At the r2SCAN+rVV10//rev-vdW-DF2 level, Al(N(CH3)2)* → Al* + N(CH3)2* on the Mo(321) surface (remark: this method puts whole depositions too far uphill) shows a ΔrE for separately adsorbed species of -0.46 eV.

At the r2SCAN+rVV10//rev-vdW-DF2 level, the dissociation of adsorbed CH2OH into adsorbed CHOH and H on Ni(111) (remark: not checked against measurements) shows a ΔrE for separately adsorbed species of -0.16 eV.

At the rev-vdW-DF2 level, CH3CCHC(CH2)O* → CH3CCHCCH2* + O* on the Sc/Si-terminated ScSi(010) surface (lattice constants c < a < b) (remark: not checked against measurements; the program warned about an electronic state) shows a ΔrE for separately adsorbed species of -0.49 eV.

According to r2SCAN+rVV10//rev-vdW-DF2, the reaction HCl* → Cl* + H* on Rh(111) (remark: not checked against measurements; the slab's lower magnetic state isn't used) has a ΔrE for separately adsorbed species of -1.73 eV.

At the rev-vdW-DF2//r2SCAN+rVV10 level, the reaction SiH3* → SiH2* + H* (decomposition of an adsorbed fragment; the group's H moves to a surface Si atom that is three or more bonds from its site, and its Si atom bonds to a surface Si atom that is bonded to its site) at the two atoms of one dimer (Si-SiH3 and Si-H) on otherwise clean Si(001)-2×1 in which one C atom sits in the nearest like top site that has no bond to the site (2.36 nm² cell) (remark: not checked against measurements; a bare dimer is flat rather than buckled in some state) shows an energy of reaction to the product, lowest-energy site found of -0.70 eV.

According to r2SCAN+rVV10, the reaction O-H* + HfCpCl3 → O-Hf(C5H5)Cl2* + HCl (HfCpCl3 = trichloro(cyclopentadienyl)hafnium) on amorphous SiO2 with 4.1 OH per 100 Å² of surface (1.45 nm² cell) (remark: not checked against measurements; one patch of a glass that a learned potential made; the slab has a lower form) has a ΔEr for forming the adsorbed products from the non-interacting reactants of -0.78 eV, a ΔE, separated reactants → separated products of -0.43 eV and a product desorption energy of 0.35 eV.

According to r2SCAN+rVV10, the reaction Mg (adatom) + In (top layer) → Mg (top layer) + In (adatom) (an adatom's exchange into the top layer) on clean InP (110) (1.47 nm² cell) (remark: not checked against measurements) has a ΔrE of -0.72 eV.

According to optB88-vdW//rev-vdW-DF2, the reaction SiH3SiHSiH3* → SiH3SiH* + SiH3* on Mo/Si-terminated tetragonal MoSi2(110) (remark: not checked against measurements; an adsorbate has partly split) has a ΔrE for separately adsorbed species of -0.01 eV.

At the RPBE//rev-vdW-DF2 level, the dissociation of adsorbed CH2CHCH(CH2)O into adsorbed CH2CH(O)CHCH and H on Ir(111) (remark: not checked against measurements) shows a ΔrE for separately adsorbed species of 0.13 eV.

At the HSE06-D3(BJ)//r2SCAN+rVV10 with a CCSD(T) cluster correction level, the reaction GeH2(g) → GeH2* (addition to dangling bonds; the Ge atom bridges the two sites) at the two atoms of the upper terrace's last dimer (bare Si and bare Si) on otherwise H-terminated Si(001)-(2×1) with rebonded SB steps (4.73 nm² cell) (remark: not checked against measurements) shows a reaction energy relative to the separated reactants of -2.92 eV.

According to rev-vdW-DF2 on r2SCAN+rVV10 geometries, the reaction Hf-O + H2O → Hf-OH + H-O of one molecule with one Hf-O bond in a-Hf2Si2O5N2 (at one 2.02 Å bond picked for a low transition state, with the attacked Hf bonded to 3 O and 2 N, and the leaving O to 3 Hf at angles of 122° and 133° to the bond) (remark: the same calculation in r2SCAN+rVV10 missed its lab check on reaction energies; a learned potential made the glass; other bonds change too; the search is unsure in glasses with a metal; the attacked bond doesn't fully break) has a ΔEr with respect to the isolated gas molecule and the empty glass host (exothermic if < 0) of -1.80 eV.

According to rev-vdW-DF2 on r2SCAN+rVV10 geometries, the reaction Si-H + HF → Si-F + H2 of one molecule with one Si-H bond in hydrogenated amorphous silicon carbonitride (a-SiCN:H, 21 at.% H, Si46N32C26H28 cell) (mean over 3 typical bonds) (remark: the same calculation in r2SCAN+rVV10 missed its lab check on reaction energies; the glass is a bond-switching model; this glass's gap and easiest reactions may be those of defects) has a ΔEr (free gas + empty glass → reacted glass + free gaseous byproduct, < 0 if favorable) of -1.41 eV.